Simulation summary

Task: estimate the DFT (LDA) result for monoclinic CsKAg₂ZrS₄ [P2, No. 3] (remark: doubtful: it includes the strain energy of another functional's geometry).
Answer: energy of mixing ΔE_mix (reference states: K₂Ag₂ZrS₄ and Cs₂Ag₂ZrS₄, both in space group C222) 5.129 meV atom⁻¹